According to r2SCAN meta-GGA, CdMnSe2 (space group Pmm2, #25) (remark: not the ground state) has a formation energy of -0.84 eV/atom. At the MS1 level, TiRuCoP2 (space group I-4m2, #119) shows a volume of 12.9 Å³/atom. At the DFT (PBEsol) level, Te2AsPSe (space group C2/m, #12) (remark: doubtful: it includes the strain energy of another functional's geometry) shows a formation energy of 0.00 eV/atom. At the HSE06 hybrid DFT level, Co2Si (space group Fm-3m, #225) (-2% biaxial strain in the (001) plane) shows a net magnetic moment of 0.80 μB/atom. According to PET-OMAD-S (machine-learned potential), Mo2AsP (space group Pmc21, #26) has a lowest optical phonon at the zone centre (negative if imaginary) of 147.4 cm⁻¹. At the DFT (PBEsol) level, Ba2SrCd2 (space group P-3m1, #164) shows a lowest optical phonon at the zone centre (negative if imaginary) of 51.55 cm⁻¹, a resistivity from phonons at 300 K (in the basal plane) of 104.5 μΩ cm, a resistivity from phonons at 300 K (along c) of 72.09 μΩ cm, an electron-phonon coupling constant λ of 0.654 and an electrons' mean free path at 300 K of 2.632 nm. At the MACE-MPA-0 (machine-learned potential) level, Ta4Nb3 (space group P6/mmm, #191) (-1.2% biaxial strain in the (0001) plane) shows a volume of 18.6 Å³/atom. According to r2SCAN meta-GGA, MgZrRu4 (space group F-43m) (+2% biaxial strain in the (001) plane) has a volume of 16.1 Å³/atom. According to DFT (PBEsol), Ga3Al3P4Bi2 (space group Pmm2) has a lowest optical phonon at the zone centre (negative if imaginary) of 19.16 cm⁻¹, a mean lattice thermal conductivity at 300 K of 11.91 W/(m K) and a mean lattice thermal conductivity at 300 K with a single isotope of each element of 11.98 W/(m K). Experiment gives SnSe2 (P-3m1) a formation enthalpy of -124.7 kJ/mol (298 K). At the r2SCAN meta-GGA level, SnSe2 (space group P63/mmc, #194) (remark: doubtful: it includes the strain energy of another functional's geometry) shows a formation energy of -0.14 eV/atom. According to rev-vdW-DF2, Li2YScI8 (space group C2/m, #12) (remark: doubtful: it includes the strain energy of another functional's geometry) has a formation energy of -1.60 eV/atom. According to r2SCAN meta-GGA, Sn4S6TeSe (space group P1) (remark: doubtful: it includes the strain energy of another functional's geometry) has an energy of mixing from Sn2S3Se and Sn2S3Te in the P-1 structure of 5.170 meV/atom. According to r2SCAN meta-GGA, BaPdZn2Ga (space group Imm2, #44) (at 2 GPa) (remark: without LO-TO splitting) has a highest zone-center phonon frequency of 199 cm-1. According to B1WC, CdZn3Se3Te (space group P3m1, #156) (+0.75% uniaxial strain along [11-20]) has a calculated band gap of 0.65 eV. At the r2SCAN meta-GGA level, RbIO3 (space group R3m) (on the lattice of KIO3) shows a static dielectric constant of 7.2. According to HLE17, Mo3CuAl2 (space group P2/m, #10) has a density of states within about 0.2 eV of the Fermi level of 0.574 states/eV per atom.